Simulation summary

Calculations on brookite TiO2:Si (1 Si_Ti in 16 f.u.) (stress-free) with r²SCAN+rVV10 (remark: this method missed its lab check; these methods wrongly put other TiO2 phases below rutile; the brookite cell's phonons weren't tested) yield an energy relative to the rutile phase of -10.1 meV per formula unit. Calculations on Ga,F-codoped polar orthorhombic ZrO2 (Pca2₁) with Ga on 6.25% of cation sites and F on 3.12% of anion sites (stress-free, one quasi-random Zr30Ga2O62F2 cell) with LDA (remark: not checked against measurements) yield a mean optical permittivity of 5.37. Calculations on an O atom (bonded to 2 Ga and 1 Zn at 1.82 to 1.95 Å) in amorphous InGaZnO4 cooled from the melt at 3 K/ps (defect-free, quenched sample 5) with HSE06 on r²SCAN geometries (remark: such values missed their lab check; a learned potential made the glass) yield a quadrupole coupling C_Q of ¹⁷O of 5.29 MHz. Calculations on one N2 molecule in normal-density amorphous SiO2 generated by bond switching (at one cell's bottleneck, in a ring of 7 Si and 7 O atoms, centred 2.32 Å from the nearest atom of the undisturbed glass, closest contact N to O 2.53 Å, at the transition state) with r²SCAN+rVV10 (remark: the glass is a bond-switching model) yield a harmonic wavenumber of the guest with the glass held still (highest mode) of 2470 cm-1, a harmonic wavenumber of the guest with the glass held still (2nd highest mode) of 320 cm-1, a harmonic wavenumber of the guest with the glass held still (3rd highest mode) of 300 cm-1, a harmonic wavenumber of the guest with the glass held still (4th highest mode) of 180 cm-1 and a harmonic wavenumber of the guest with the glass held still (5th highest mode) of 150 cm-1. With rev-vdW-DF2, we obtain for decomposition of adsorbed CHNH to adsorbed CH and adsorbed NH on the Mo(110) surface (remark: this method missed its lab check) an activation barrier from the adsorbed reactant of 0.68 eV. With rev-vdW-DF2, we obtain for the elementary step H2O* + F* → HF* + OH* on Cu(111) (remark: this method missed its lab check; a lower minimum lies just before the saddle; the top lies below the separated reactants or products) an activation barrier from the separately adsorbed reactants of 0.23 eV. Calculations on an I atom (bonded to 3 Ir of the surface) of reacted HI (split into I (on Ir) and H (on Ir)) on adsorbate-free Ir (111) facet (coverage 0.98 per nm²) with r²SCAN ΔSCF on r²SCAN+rVV10 geometries (remark: its lab check passed, but had no case like this; other products may be lower) yield a core-level I 3d5/2 binding energy (from the Fermi level, calibrated to one measured line) of 619.92 eV. Calculations on the OH dissociation step (OH* → H* + O*) on IrSi(011) with Si termination in the b < a < c setting with optB88-vdW//rev-vdW-DF2 (remark: the same calculation in rev-vdW-DF2 missed its lab check) yield an activation barrier from the adsorbed reactant of 1.46 eV. With optB88-vdW//rev-vdW-DF2, we obtain for an adlayer of CoCp on Co/Si-terminated CoSi(100) (1.17 nm² cell) (remark: not checked against measurements) a mean formation energy per adsorbate (0.9 per nm², against Co(s), CH4(g) and H2(g)) of 4.29 eV, a mean formation energy per adsorbate (1.7 per nm², against Co(s), CH4(g) and H2(g)) of 4.29 eV, a mean formation energy per adsorbate (2.6 per nm², against Co(s), CH4(g) and H2(g)) of 4.46 eV, a mean formation energy per adsorbate (3.4 per nm², against Co(s), CH4(g) and H2(g)) of 4.57 eV and a mean formation energy per adsorbate (4.3 per nm², against Co(s), CH4(g) and H2(g)) of 5.16 eV. Calculations on the gas-phase DEA reaction RhHCl2 + e⁻ → RhHCl⁻ + Cl with r²SCAN-D4//ωB97X-D3(BJ) (remark: not checked against measurements; a ground state's spin is unsure) yield a thermochemical threshold energy at 0 K of 1.22 eV. With HSE06 on r²SCAN geometries, we obtain for an O atom (bonded to 2 In and 2 Ga at 1.93 to 2.33 Å) in amorphous InGaZnO_x (In/Ga/Zn molar ratio 1/2/1) (defect-free, quenched sample 3) (remark: such values missed their lab check; a learned potential made the glass; the sign means little, as η is near 1) a quadrupole coupling C_Q of ¹⁷O of 2.11 MHz. Calculations on a V_O centre in the near-interface region of the SiO2/4H-SiC(11-20) system (4.9 Å into the amorphous SiO2 from interface 1, at a site bonded to 2 Si) with HSE06 (remark: one site in one model; a metastable level; not converged with the cell's size; this method missed its lab check) yield a transition level above valence band of 4H-SiC (+2/+1) of 2.29 eV, a transition level below conduction band of 4H-SiC (+2/+1) of 0.84 eV, a transition level above valence band of amorphous SiO2 (+2/+1) of 4.59 eV and a transition level below conduction band of amorphous SiO2 (+2/+1) of 2.88 eV. Calculations on pyridine adsorbed on bare monoclinic HfO2(-111) (coverage 0.76 per nm², intact) with RPBE-D3//r²SCAN+rVV10 yield an adsorption energy (negative if bound) of -1.29 eV. With B2GP-PLYP-D3(BJ)//ωB97X-D3(BJ), we obtain for the gas-phase dissociative electron attachment e⁻ + VBr3 → VBr2 + Br⁻ (remark: not checked against measurements; an electronic state is unsure) a thermochemical threshold energy at 0 K of -0.46 eV. Calculations on the reaction [C4H9S]* + Mo(NMe2)4 → NMe2* + [C4H9S]Mo(NMe2)3 (Mo(NMe2)4 = tetrakis(dimethylamido)molybdenum) at a full inhibitor layer of butanethiol (bound by BuSH → C4H9S* + ½ H2; 5.6 per nm²), less one molecule per cell, on pristine TiN(100) (1.78 nm² cell) with optB88-vdW//r²SCAN+rVV10 (remark: not checked against measurements; from a constrained structure, not a true saddle; its electronic state is in doubt; the reference layer relaxed to a lower form) yield a transition-state energy (relative to the separated reactants) of 3.06 eV and an activation barrier (from the adsorbed state) of 4.01 eV. Calculations on a tellurium substitutional on oxygen (Te(O)) in monoclinic ZrO2 (on the O site with 3 Zr neighbours at a mean 2.09 Å, net spin 1 μB at charge +1 and 0 μB at charge 0) with HSE06 + one-dimensional multiphonon theory (remark: it has rearranged away from the named sites; one charge is never the lowest (negative U); the host also self-traps holes; from an extrapolated curve; depends on where the coupling is taken; such values missed their lab check badly, and real capture can be far faster) yield a direct multiphonon capture cross-section at 300 K (hole capture at charge 0) of 2.2e-23 cm², a direct multiphonon capture cross-section at 150 K (hole capture at charge 0) of 3e-24 cm², a direct multiphonon capture cross-section at 450 K (hole capture at charge 0) of 2.1e-22 cm², a direct multiphonon capture coefficient at 300 K (hole capture at charge 0) of 1.4e-16 cm³/s and an activation energy of the capture cross-section near 300 K (hole capture at charge 0) of 0.12 eV. With transition-state theory on ωB97M-V//r²SCAN+rVV10, we obtain for the reaction N-H* + Ru(tmm)(CO)3 → N-Ru(CO)3(tmm·H)* (Ru(tmm)(CO)3 = tricarbonyl(trimethylenemethane)ruthenium) at a full inhibitor layer of HCOOH (bound by HCOOH + NH2* → CHO2* + NH3; 4.3 per nm²), less one molecule per cell, on amorphous Si3N4 with 4.3 NH2 and 4.3 NH per nm² (1.16 nm² cell, gas at 10 Pa) (remark: not checked against measurements; from a constrained structure, not a true saddle; its edge-sharing tetrahedra may be unusually reactive; one patch of a glass that a learned potential made; the slab has a lower form; the true top may be higher; with estimated vibrations) a log10 of the rate constant of the reaction from the adsorbed state in s⁻¹ (250 °C) of -1.4. Calculations on the etch step NF3(g) → 3 F (each on 1 Al) + N (on 1 Al and 1 N) (NF3 breaking its N-F bond) on clean AlN(10-10) (0.93 nm² cell) with r²SCAN+rVV10 (remark: charges from the smooth valence density) yield a total Bader charge of the atoms that came from the gas (with the products adsorbed) of -2.91 e. With HISS, we obtain for interstitial Ge in diamond cubic Si in Fd-3m (net spin 1 μB at charge +1 and 0 μB at charge 0, in a metastable form at charge +1) (remark: one charge is never the lowest (negative U)) a mass-weighted displacement ΔQ between the charge states (+1/0) of 4.37 amu^½ Å and a largest displacement of an atom between the charge states (+1/0) of 0.57 Å. Calculations on single Li atom on freestanding 1H-phase MoS2 monolayer with both S atoms removed from each of two neighbouring columns (where it lands) with r²SCAN+rVV10 yield a Bader charge of Li of 0.92 e, a Hirshfeld moment of Li of 0.00 μB, a net spin moment of 1 μB, a shortest Li-S distance of 2.50 Å and a shortest Li-Mo distance of 2.95 Å. With B2GP-PLYP-D3(BJ)//ωB97X-D3(BJ), we obtain for RhH(PF3)4 → RhH(PF3)3 + PF3 (gas phase) (remark: not checked against measurements) a bond dissociation energy at 0 K of 1.53 eV. Calculations on the reaction SiH2(g) + CH3* → CH2(SiH3)* (insertion in a surface bond) at a surface Si atom on otherwise H-covered 4H-SiC(0001) (a neighbouring Si bears H, 0.98 nm² cell) with transition-state theory on RPBE//r²SCAN+rVV10 (remark: not checked against measurements; a structure isn't fully relaxed) yield a log10 of the rate of crossing the barrier in s⁻¹ (from the gas at 1 Torr, per free site, 1100 °C) of -0.5, a log10 of the rate of crossing the barrier in s⁻¹ (from the gas at 1 Torr, per free site, 1350 °C) of 0.0 and a log10 of the rate of crossing the barrier in s⁻¹ (from the gas at 1 Torr, per free site, 1600 °C) of 0.5. Calculations on a single Ti atom adsorbed on the (001) surface (Si/Ti termination) of C49-structured TiSi2 (ideal cut) with RPBE (remark: not checked against measurements; its lowest form is Ti on Si's site plus Si adatom; uses lower magnetic states in which it wasn't relaxed; this ideal face wouldn't be stable in equilibrium) yield an effective formation energy (against the bulk, stoichiometric crystal at 300 °C) of 1.47 eV. Calculations on niobium at a substitutional site (Nb(C)) in cubic diamond (C) (charge -1, 2 unpaired electrons, no free-carrier scattering, 1e20 defects/cm³) with HSE06 (partly with r²SCAN force constants) + T-matrix and Boltzmann transport (remark: the same calculation in r2SCAN missed its lab check on dopants that give free carriers; leaves out scattering by the defect's spin or reorientation; from a small supercell, whose images affect the defect strongly) yield a mean phonon-defect scattering rate from the force-constant change alone (4 THz) of 0.86 ns⁻¹, a mean phonon-defect scattering rate from the force-constant change alone (6 THz) of 5.6 ns⁻¹, a mean phonon-defect scattering rate from the force-constant change alone (8 THz) of 35 ns⁻¹, a mean phonon-defect scattering rate from the force-constant change alone (12 THz) of 200 ns⁻¹, a mean phonon-defect scattering rate from the force-constant change alone (16 THz) of 160 ns⁻¹ and a mean phonon-defect scattering rate from the force-constant change alone (24 THz) of 130 ns⁻¹.